First-principles data

Q: What does r2SCAN+rVV10 give for Al<sub>2</sub>Sn<sub>2</sub>O<sub>5</sub> (P-1, No. 2)?
A: The density is 5.52 g/cc, the energy relative to competing phases is 62 meV atom⁻¹ and the cohesive energy per atom is 5.65 eV atom⁻¹.

Task: estimate the r2SCAN result for Y3Ge (P21/m) (remark: the magnetic order is undecided).
Answer: total magnetic moment per atom 0.00 μ_B/atom